Task: estimate the r2SCAN result for tetragonal Ti4VGe3 (space group I4/mcm, #140) (uniaxially strained by +2.4% along [110], zero transverse strain).
Answer: mean distance to the closest neighbouring atom 2.594 Å, shortest Ge–neighbor distance in the first coordination shell 2.504 Å and distance from germanium to the furthest atom in its first coordination sphere 2.896 Å

Task: estimate the r2SCAN result for Hf3Ge2 (space group P4/mbm) (+6.75% shear strain between [001] and [110]).
Answer: mean distance to the closest neighbouring atom 2.690 Å, shortest Ge–neighbor distance in the first coordination shell 2.637 Å and distance from germanium to the furthest atom in its first coordination sphere 2.937 Å

Task: estimate the r2SCAN result for hexagonal Mn3Ge (space group P63/mmc) (+1.5% uniaxial strain along [0001], other dimensions held).
Answer: mean distance to the closest neighbouring atom 2.704 Å, shortest Mn–neighbor distance in the first coordination shell 2.700 Å and distance from manganese to the furthest atom in its first coordination sphere 2.762 Å

Q: What does PBEsol give for Fe2RuNi2Cu (space group C2) (spins up-up-down)?
A: The mean distance to the closest neighbouring atom is 2.485 Å.

Task: estimate the r2SCAN result for tetragonal TaIrNi2 (space group P4/mmm, #123) (same cell size and shape as TaCoNi2).
Answer: mean distance to the closest neighbouring atom 2.521 Å and average distance from the Ir site to its 12 nearest neighbors 2.561 Å

Task: estimate the r2SCAN result for tetragonal ordered MnSe0.5S0.25Te0.25 (space group I-42m, #121) (same cell size and shape as Zn4Se2STe).
Answer: mean distance to the closest neighbouring atom 2.411 Å and average distance from the Mn site to its 4 nearest neighbors 2.476 Å

Task: estimate the HSE06+D3 result for rhombohedral Bi2Te3 (space group R-3m) (+2.4% uniaxial strain along [0001], other dimensions held).
Answer: mean distance to the closest neighbouring atom 3.089 Å, shortest Te–neighbor distance in the first coordination shell 3.048 Å and distance from tellurium to the furthest atom in its first coordination sphere 3.252 Å

Task: estimate the r²SCAN+rVV10 result for orthorhombic SnAsSe (space group Pnna, #52) (same cell size and shape as GeAsSe).
Answer: mean distance to the closest neighbouring atom 2.487 Å and average distance from the Sn site to its 4 nearest neighbors 2.554 Å